DFT results

## Xe(111) on top of cubic ZnS(110)
r2SCAN+rVV10 with HSE06 band edges results
VBO (Xe relative to ZnS): -1.41 eV
CBO (Xe relative to ZnS): 2.15 eV